Simulation summary

Pd2Ru2YGd (space group Imm2), 1/1 SL by DFT (r2SCAN) (remark: doubtful: it includes the strain energy of another functional's geometry) → formation enthalpy -0.5 eV per atom
Fe7Hf2 (space group C2/m) by DFT (r2SCAN) (remark: doubtful: it includes the strain energy of another functional's geometry) → formation enthalpy -0.1 eV per atom
Y2La2GePTe2 (space group Cmmm), 1/1 SL by hybrid DFT (HSE06) → formation enthalpy -1.5 eV per atom
ZnCdCa2Se4 (space group Pmm2) by PET-MAD-S 1.6+D3(BJ) (machine-learned potential) → formation enthalpy -1.3 eV per atom
SnTi2 (space group P6_3/mmc) by DFT (PBEsol) → formation enthalpy -0.4 eV per atom
HgCdSe2 (space group R-3m) by DFT (PBEsol) → formation enthalpy -0.3 eV per atom
SbRh3 (space group Pm-3m) by r2SCAN+rVV10 (remark: doubtful: it includes the strain energy of another functional's geometry) → formation enthalpy -0.3 eV per atom
GaAgSe2 (space group P-4m2) by hybrid DFT (HSE06) → formation enthalpy -0.5 eV per atom [expt.: GaAgSe2 (I-42d): formation enthalpy = -239.4 kJ/mol (298 K, EMF)]
Pt2NdSi2 (space group I4/mmm) by MACE-MPA-0 (machine-learned potential) → formation enthalpy -1.0 eV per atom
PtCuSc3 (space group P2/m), 1/1 SL by OFR2 (remark: doubtful: it includes the strain energy of another functional's geometry) → formation enthalpy -0.6 eV per atom
Zn2Cu2Ge (space group P-3m1) by MACE-MPA-0 (machine-learned potential) → formation enthalpy 0.0 eV per atom
Sn2CdCa4 (space group R-3m) by DFT (r2SCAN) → formation enthalpy -0.7 eV per atom